According to PBEsol ΔSCF on r²SCAN geometries, an O-site vacancy next to F incorporated on the O sublattice in quartz-type GeO₂ (charge +1, atom: F with 1 Ge at 1.74 Å, part of the defect) (remark: such values missed their lab check, which had only other elements) has a core-level F 1s binding-energy shift (relative to F on O's site at charge +1) of -1.82 eV.
According to BEEF-vdW on rev-vdW-DF2 geometries, an ordered monolayer of the alkyne C14H26 (R-C≡CH → RCC* + ½ H2, R = dodecyl) on bare Al(111) (4.84 molecules per nm², 1 per cell) (remark: this kind of calculation missed its lab check; such changes were mostly too negative; a thicker slab binds a little more weakly) has a change in work function on coating of -1.38 eV.
According to PBEsol on HSE06 geometries, Ca incorporated on the Al sublattice in α-Al₂O₃ (charge +1, spin 1, about C1 symmetry, nucleus: Al with 6 O at 1.85 to 1.97 Å, 1.87 Å from the atom with the most spin) (remark: the isotropic part lacks core polarization) has an isotropic ²⁷Al hyperfine coupling a of -4.96 MHz and an axial ²⁷Al hyperfine coupling b (A∥ = a + 2b) of 0.28 MHz.
At the LAK on r²SCAN geometries level, F-43m 3C-SiC with 1.56% Tl occupancy of the C site (7.6×10²⁰ cm⁻³) (periodic charge-neutral doping, pristine r2SCAN lattice constants, SOC not included) (remark: not checked against measurements) shows a shift on doping of the lowest level into which the conduction band edge splits (majority spin) of -0.290 eV, a spectral weight of the lowest level into which the conduction band edge splits (majority spin) of 31 %, a shift on doping of the second-lowest level into which the conduction band edge splits (majority spin) of 0.092 eV and a spectral weight of the second-lowest level into which the conduction band edge splits (majority spin) of 65 %.
According to HSE06 on r²SCAN geometries, a Ga atom (bonded to 4 O; 1.91 Å from the defect) at an O vacancy (charge +2; the missing O was bonded to 2 Ga; nearest metals Ga at 1.9 Å, Ga at 2.7 Å, Ga at 2.8 Å, In at 2.8 Å and Ga at 3.1 Å) in indium gallium oxide (amorphous, 1 In per 2 Ga) (remark: such values missed their lab check; a learned potential made the glass) has a quadrupole coupling C_Q of ⁷¹Ga of -15.4 MHz.
According to HSE06, Fe on Y's site in cubic Y2O3 [Ia-3] (charge -2, spin 3/2, on the Y site with 6 O at a mean 2.28 Å, about C1 symmetry, nucleus: O with 4 Y at 2.23 to 2.30 Å, 3.77 Å from the atom with the most spin) has a principal ¹⁷O hyperfine value (smallest in size) of 2.12 MHz, a principal ¹⁷O hyperfine value (middle in size) of 2.27 MHz, a principal ¹⁷O hyperfine value (largest in size) of 3.12 MHz and a core-polarization part of the isotropic ¹⁷O hyperfine coupling of -0.30 MHz.
At the r2SCAN level, an O atom (bonded to 1 In, 1 Ga and 1 Zn at 1.85 to 2.17 Å) in a-InGaZnO (In:Ga:Zn = 3:2:1) (no defects, quench #6) (remark: such values missed their lab check; a learned potential made the glass) shows a quadrupole coupling C_Q of ¹⁷O of 4.85 MHz and a field-gradient asymmetry η of 0.57.
At the ωB97X-D3(BJ) level, the protolytic elimination of HCl from ReCl₅ + HI to form ReCl₄I in the gas phase shows a Re-Cl distance (reacting bond in the first reactant) of 2.29 Å, a Re-Cl Mayer bond order (reacting bond in the first reactant) of 1.04, a Hirshfeld charge on the Re in the first reactant of 0.46 e, a H-I distance (reacting bond in the second reactant) of 1.61 Å and a H-I Mayer bond order (reacting bond in the second reactant) of 0.99.
According to r2SCAN, an O vacancy holding two H (charge +2) in amorphous InGaZnO4 of low density (5.24 g/cm³) (remark: not checked against measurements; a learned potential made the glass; with the core hole its sign may differ; some sites include a lasting rearrangement of the glass) has a scatter (1σ) of the initial-state O 1s binding-energy shift (among 8 sites, each averaged over the O other than a hydroxyl's within 4 Å of the defect, relative to the same atoms without it) of 0.10 eV.
At the HSE06 on r²SCAN geometries level, a Zn atom (bonded to 4 O at 1.96 to 2.04 Å) (the lower in coupling of 2 such) in indium zinc oxide (amorphous, 1 In per 5 Zn) (no defects, quench #3) (remark: such values missed their lab check; a learned potential made the glass) shows a quadrupole coupling C_Q of ⁶⁷Zn of -17.9 MHz.
According to HSE06-D3(BJ)//r²SCAN+rVV10, the etch step (*Ge)Ge(OH)3 + H2O(g) + NH3(g) → *GeH + Ge(OH)4(g) + NH3(g) (H2O breaking the last Ge-Ge back bond, with NH3 as the proton's relay; once the site has reacted with 2 H2O) on H/Ge(110) at a coverage of one H on every top-layer Ge atom (cell area 1.36 nm²) (remark: its k-points omit Γ, so the gap may be too wide; may include the relief of strain in an etched pit) has a calculated gap of the thin slab with its surface states (after the step, with any gaseous product gone) of 2.52 eV, a highest occupied level of the slab (after the step, with any gaseous product gone, relative to vacuum) of -5.19 eV and a lowest unoccupied level of the slab (after the step, with any gaseous product gone, relative to vacuum) of -2.67 eV.
According to PBEsol, a single Mn adatom at an A step (with a square microfacet) of Au(111) (remark: the same calculation in r2SCAN+rVV10 missed its lab check on metal adatoms) has an adsorption energy at the step's foot, from the free atom (negative if bound) of -3.927 eV.